Crystal	Space group	System	Functional	Result
Mg3ScAlSiO8	Cm	-	DFT-r2SCAN	formation energy -3.10 eV/atom
ScRh3Si7	R-3c, no. 167	In_Si (9-fold site), 1 out of 28	vdW-DF2	density of states within about 0.4 eV of the Fermi level 0.138 states/eV per atom